We ran HSE06 on CdSeO4 (Pmn2_1) and found that its computed least direct gap is 4.34 eV.

We ran r²SCAN on CaPd6Bi (I4/mmm) and found that its density is 10.73 g/cm³, its energy above competing phases is 37 meV/atom, its cohesive energy is 4.00 eV/atom and its states at Fermi level is 0.52 per eV per atom.

When the CH3–Si2–Br slab with +2% strain and electron doping of 2.0×10¹³ cm⁻² is calculated with r²SCAN, the Stark shift of the gap is -40 meV, the gate voltage is 3.37 V and the capacitance-equivalent thickness is 1.63 nm.

We ran LDA against the same mixture on Ba2ThC6 (C2/c) (compare: mixture) and found that its energy in LDA above the mixture of its competing phases is 215 meV per atom.